DFT results

At the HISS level, an Al vacancy close to the SiO₂/Al₀.₂₅Ga₀.₇₅N interface for the two polar orientations of Al₀.₂₅Ga₀.₇₅N (3.1 Å into the Al0.25Ga0.75N from interface 1, the metal face, (0001), of Al0.25Ga0.75N against SiO2, at a site bonded to 4 N) (remark: one site in one model; includes a wider rearrangement of the stack; not converged with the cell's size; the same calculation in HSE06 missed its lab check) shows an effective U for charge state -2 of 0.18 eV.
According to HSE, a regular Si atom (as a self-trapping site) near the interface of amorphous HfO2 on amorphous SiO2 (2.2 Å into the amorphous SiO2 from interface 1, at a site bonded to 4 O) (remark: one site in one model; this method missed its lab check) has an effective U for charge state -1 of -0.47 eV.
At the r²SCAN level, the oxygen interstitial (O_i) in the vicinity of the bixbyite In₂O₃(001)–amorphous Al₂O₃ interface (0.4 Å into the amorphous Al2O3 from interface 2, bonded to 2 Al + 1 In at charge +2, bonded to 4 Al at charge -2) (remark: one site in one model; the defect moves or rebonds away from this site; its depth differs with its charge; the same calculation in HSE06 missed its lab check) shows an effective U for charge state 0 of 1.21 eV and an effective U for charge state -1 of 0.19 eV.
At the TASK level, an In vacancy in the interface region of Al₂O₃ on In-terminated InP(001) (6.5 Å into the InP from interface 1, the upper cation-terminated (001) face of InP against Al2O3, at a site bonded to 4 P) (remark: one site in one model; the defect moves or rebonds away from this site; the same calculation in HSE06 missed its lab check) shows an effective U for charge state -1 of -0.64 eV and an effective U for charge state -2 of 0.17 eV.
According to r²SCAN, interstitial H near the interface of SiO2 on Si(001) (model 2) (7.0 Å into the Si from interface 2, bonded to 2 Si at charge +1, bonded to 1 Si at charge -1) (remark: one site in one model; its depth differs with its charge; the same calculation in HSE06 missed its lab check) has an effective U for charge state 0 of -0.01 eV.
At the HSE level, O-vacancy defect near the interface between Si₂N₂O and Si(001) (4.0 Å into the amorphous Si2N2O from interface 1, at a site bonded to 2 Si) (remark: one site in one model; this method missed its lab check) shows an effective U for charge state +1 of -1.48 eV.
At the HISS level, V_Ga near the interface of pseudomorphic Al₀.₅Ga₀.₅N on GaN(0001) (6.2 Å into the GaN from interface 1, the Ga face, (0001), of GaN against Al0.5Ga0.5N, at a site bonded to 4 N) (remark: one site in one model; the defect moves or rebonds away from this site; a broken-symmetry spin state; the same calculation in HSE06 missed its lab check) shows an effective U for charge state +2 of -1.04 eV and an effective U for charge state +1 of 0.91 eV.
At the TASK level, oxygen vacancy near the interface of (0001)-oriented GaN with HfO₂ (1.9 Å into the amorphous HfO2 from interface 2, the N face, (000-1), of GaN against HfO2, at a site bonded to 2 Hf) (remark: one site in one model; a nearby site is lower; a lower state of another sort isn't counted; includes a wider rearrangement of the stack; not converged with the cell's size; a lower structure may be missing; the same calculation in HSE06 missed its lab check) shows an effective U for charge state +1 of 0.21 eV.
According to TASK, a near-interfacial V_Ge center in a HfO₂-on-Ge(001) stack (3.2 Å into the Ge from interface 1, the upper (001) face of Ge against HfO2, at a site bonded to 4 Ge) (remark: one site in one model; includes a wider rearrangement of the stack; not converged with the cell's size; an unsure charge correction; the same calculation in HSE06 missed its lab check) has an effective U for charge state 0 of -0.11 eV.
At the HISS level, an O vacancy near the interface of GeO2 on Ge(111) (0.6 Å into the amorphous GeO2 from interface 1, at a site bonded to 2 Ge) (remark: one site in one model; not converged with the cell's size; the same calculation in HSE06 missed its lab check) shows an effective U for charge state +1 of -0.91 eV.
According to HISS, V_O near the interfaces of a Hf₀.₅Zr₀.₅O₂/SiO₂ bilayer on Si(001) (1.1 Å into the amorphous Hf0.5Zr0.5O2 from interface 2, the first interface of SiO2 with Hf0.5Zr0.5O2, at a site bonded to 1 Hf + 2 Zr) (remark: one site in one model; not converged with the cell's size; a lower structure may be missing; the same calculation in HSE06 missed its lab check) has an effective U for charge state +1 of 0.07 eV.
At the TASK level, a missing W atom near the interface between an amorphous HfO₂ overlayer and monolayer WS₂ (3.1 Å into the monolayer WS2 from interface 2, at a site bonded to 6 S) (remark: one site in one model; includes a wider rearrangement of the stack; not converged with the cell's size; a broken-symmetry spin state; the same calculation in HSE06 missed its lab check) shows an effective U for charge state +3 of 0.57 eV.
At the HSE level, vacant O site near the boundary between non-crystalline La₂O₃ and non-crystalline HfO₂ (5.8 Å into the amorphous La2O3 from interface 2, at a site bonded to 4 La) (remark: one site in one model; a lower electronic state wasn't relaxed; includes a wider rearrangement of the stack; not converged with the cell's size; a lower structure may be missing; this method missed its lab check) shows an effective U for charge state +1 of 0.38 eV.
At the HSE level, substitutional indium (In_Hf) near the interface in an amorphous HfO₂-on-InGa₃Zn₂O₈ stack, both layers amorphous (1.4 Å into the amorphous HfO2 from interface 2, at a site bonded to 6 O) (remark: one site in one model; involves a charge at which the stack's own anions bond to each other; not converged with the cell's size; this method missed its lab check) shows an effective U for charge state 0 of -0.43 eV.
According to HISS, interstitial O near the interfaces of the ZrO₂/SiO₂ stack on Si(001) (0.9 Å into the amorphous SiO2 from interface 1, the upper (001) face of Si against SiO2, bonded to 2 Si at charge +1, bonded to 2 Si at charge -2) (remark: one site in one model; its rebonding leaves an atom further out short of a bond; the defect moves or rebonds away from this site; not converged with the cell's size; its depth differs with its charge; the same calculation in HSE06 missed its lab check) has an effective U for charge state -1 of -2.19 eV.
At the HISS level, a vacant As site close to the coherent, pseudomorphic Al₀.₂₅Ga₀.₇₅As/GaAs(001) interface (3.5 Å into the GaAs from interface 1, at a site bonded to 4 Ga) (remark: one site in one model; the same calculation in HSE06 missed its lab check) shows an effective U for charge state +2 of -0.20 eV, an effective U for charge state +1 of 0.94 eV and an effective U for charge state 0 of -0.08 eV.
According to HSE, arsenic vacancy near the interface of (110)-oriented In₀.₅Ga₀.₅As with Al₂O₃ (7.1 Å into the In0.5Ga0.5As from interface 1, the upper (110) face of In0.5Ga0.5As against Al2O3, at a site bonded to 2 Ga + 2 In) (remark: one site in one model; includes a wider rearrangement of the stack; this method missed its lab check) has an effective U for charge state -1 of 0.69 eV and an effective U for charge state -2 of -0.12 eV.
According to HSE, O₂ as a molecular interstitial in an amorphous oxide with cation composition In:Zn = 1:2 (mean over sites beside voids) (remark: a learned potential made the glass; not checked against measurements, and a related check on crystals missed) has an effective correlation energy U of 0.52 eV.
According to HISS, an As vacancy near the interface of Al2O3 on As-terminated GaAs(001) (3.6 Å into the GaAs from interface 1, the upper As-terminated (001) face of GaAs against Al2O3, at a site bonded to 4 Ga) (remark: one site in one model; includes a wider rearrangement of the stack; the defect moves or rebonds away from this site; the same calculation in HSE06 missed its lab check) has an effective U for charge state +2 of -0.69 eV and an effective U for charge state +1 of 1.19 eV.
According to HSE, extra O atom at an interstitial site near the amorphous Al₂O₃/amorphous InGaZnO₄ interface (0.5 Å into the amorphous InGaZnO4 from interface 2, bonded to 1 O + 1 Zn at charge +2, bonded to 1 Al + 2 In + 1 Zn at charge -2) (remark: one site in one model; not converged with the cell's size; its depth differs with its charge; this method missed its lab check) has an effective U for charge state 0 of 0.33 eV.
At the HISS level, H interstitial near the a-SiO₂/β-Ga₂O₃(010) interface (0.0 Å into the β-Ga2O3 from interface 2, bonded to 1 O at charge +1, bonded to 1 Ga at charge -1) (remark: one site in one model; the H stays a proton, with its electrons on the stack's own atoms; the same calculation in HSE06 missed its lab check) shows an effective U for charge state 0 of -0.29 eV.
At the HISS level, a Ga vacancy near the interface of pseudomorphic Al0.25Ga0.75N on GaN(0001) (1.0 Å into the GaN from interface 1, the Ga face, (0001), of GaN against Al0.25Ga0.75N, at a site bonded to 4 N) (remark: one site in one model; the same calculation in HSE06 missed its lab check) shows an effective U for charge state -1 of 0.55 eV and an effective U for charge state -2 of 0.42 eV.
At the HISS level, the carbon interstitial (C_i) in the vicinity of the SiO₂–4H-SiC(112̄0) interface (0.7 Å into the amorphous SiO2 from interface 2, bonded to 1 C + 1 O at charge +2, bonded to 1 O + 2 Si at charge -2) (remark: one site in one model; includes a wider rearrangement of the stack; the same calculation in HSE06 missed its lab check) shows an effective U for charge state +1 of -1.51 eV and an effective U for charge state 0 of 2.89 eV.
According to TASK, a vacant As site close to the coherent, pseudomorphic In₀.₅Al₀.₅As/In₀.₅Ga₀.₅As(001) interface (2.2 Å into the In0.5Al0.5As from interface 1, at a site bonded to 2 Al + 2 In) (remark: one site in one model; includes a wider rearrangement of the stack; the same calculation in HSE06 missed its lab check) has an effective U for charge state -1 of 0.83 eV.
According to HISS, a Ga-site vacancy close to the Al₂SiO₅/GaN(0001) interface (3.5 Å into the GaN from interface 1, the Ga face, (0001), of GaN against Al2SiO5, at a site bonded to 4 N) (remark: one site in one model; the defect moves or rebonds away from this site; includes a wider rearrangement of the stack; not converged with the cell's size; an unsure charge correction; the same calculation in HSE06 missed its lab check) has an effective U for charge state +3 of 0.64 eV.
According to TASK, interstitial O near the interface of amorphous HfO2 on monolayer MoS2 (0.1 Å into the monolayer MoS2 from interface 2, bonded to 3 Hf at charge +2, bonded to 3 Hf at charge -2) (remark: one site in one model; includes a wider rearrangement of the stack; the defect moves or rebonds away from this site; its depth differs with its charge; the same calculation in HSE06 missed its lab check) has an effective U for charge state 0 of 2.89 eV and an effective U for charge state -1 of -1.66 eV.
At the TASK level, extra O atom at an interstitial site near the amorphous ZrO₂/amorphous Al₂O₃ interface (5.3 Å into the amorphous ZrO2 from interface 1, bonded to 1 O + 2 Zr at charge +2, bonded to 3 Zr at charge -2) (remark: one site in one model; the defect moves or rebonds away from this site; the same calculation in HSE06 missed its lab check) shows an effective U for charge state +1 of 0.62 eV.
At the HISS level, extra O atom at an interstitial site near the amorphous HfO₂/amorphous In₂O₃ interface (1.7 Å into the amorphous HfO2 from interface 2, bonded to 2 In + 1 O at charge +2, bonded to 2 Hf + 1 In at charge -2) (remark: one site in one model; not converged with the cell's size; its depth differs with its charge; the same calculation in HSE06 missed its lab check) shows an effective U for charge state +1 of 0.08 eV.
At the HSE level, substitutional nitrogen (N_O) near the interface in an amorphous Al₂O₃-on-InGa₃Zn₂O₈ stack, both layers amorphous (0.2 Å into the amorphous InGa3Zn2O8 from interface 1, at a site bonded to 1 Al + 1 Ga + 1 Zn) (remark: one site in one model; a nearby site is lower; a lower state of another sort isn't counted; includes a wider rearrangement of the stack; not converged with the cell's size; this method missed its lab check) shows an effective U for charge state +3 of 0.35 eV and an effective U for charge state +2 of 0.67 eV.
According to TASK, extra O atom at an interstitial site near the amorphous La₂O₃/amorphous SiO₂ interface (1.8 Å into the amorphous La2O3 from interface 1, bonded to 4 La at charge +2, bonded to 4 La at charge -2) (remark: one site in one model; includes a wider rearrangement of the stack; the defect moves or rebonds away from this site; not converged with the cell's size; the same calculation in HSE06 missed its lab check) has an effective U for charge state 0 of 1.04 eV and an effective U for charge state -1 of -0.68 eV.
At the r²SCAN level, substitutional zinc (Zn_Hf) near the interface in an amorphous HfO₂-on-InGaZn₄O₇ stack, both layers amorphous (2.5 Å into the amorphous HfO2 from interface 1, at a site bonded to 7 O) (remark: one site in one model; the same calculation in HSE06 missed its lab check) shows an effective U for charge state 0 of 0.43 eV and an effective U for charge state -1 of -0.13 eV.
At the TASK level, a near-interfacial V_Si center in a Si₃N₄-on-Si(111) stack (7.0 Å into the Si from interface 1, at a site bonded to 4 Si) (remark: one site in one model; the same calculation in HSE06 missed its lab check) shows an effective U for charge state +1 of 0.18 eV and an effective U for charge state 0 of 1.09 eV.